Calculated properties

DFT (LDA) run on AlB2-type ScB2 [No. 191], P-for-B substitution, sublattice concentration 1/16 finished: density of states within about 0.4 eV of the Fermi level = 0.290 states/eV per atom
hybrid DFT (HSE06) run on tetragonal CoNb8 [No. 139] finished: calculated band gap = 0.00 eV